GGA-PBEsol gives Rb2TiF5 in Immm a volume of 18.5 A^3/atom.
HSE gives SnAu2BaSe2S2 in C2 an average distance from S to its 2 nearest neighbors of 2.376 Å and an average distance from Se to its 2 nearest neighbors of 2.492 Å.